Simulation summary

| compound | case | theory | remark | result |
|---|---|---|---|---|
| slab model of the monoclinic Hf₀.₅Zr₀.₅O₂ (1̄11) surface (P21/c, free-standing, 5 cation layers) | Hf planes alternating with Zr planes, HCl coverage: 3 per 44 Å² cell on each face | one-shot HSE06 on r²SCAN+rVV10 orbitals and geometries | this method missed its lab check; sensitive to the arrangement of H; the k-mesh can miss a band edge | IE from the bulk valence band edge (two-face mean) 9.47 eV |
| slab model of the monoclinic HfO₂ (010) surface (P21/c, free-standing, 5 cation layers) | unpassivated | r²SCAN+rVV10 | not checked against measurements; it may have no barrier to the lower form; only metastable; the k-mesh can miss a band edge | ionization energy of the surface with the higher vacuum level 7.81 eV; ionisation potential referenced to the lower of the two faces' vacuum levels 7.74 eV; EA (higher-vacuum-level surface) 4.00 eV; electron affinity (E_vac − E_C), lower-E_vac surface 3.92 eV; theoretical bandgap energy (counting any surface states) 3.82 eV |
| substrate-free ZrO₂ film 5 cation layers thick, cut parallel to the (101) plane of the tetragonal P42/nmc crystal | Miller indices referred to a 3.6 × 3.6 × 5.2 Å cell, 3 NH₃ adsorbed per 45 Å² surface cell on each side | r²SCAN+rVV10 | the same calculation in HSE06 missed its lab check; it may have no barrier to the lower form; sensitive to the arrangement of H; only metastable; the k-mesh can miss a band edge | IE from the bulk valence band edge (two-face mean) 5.55 eV |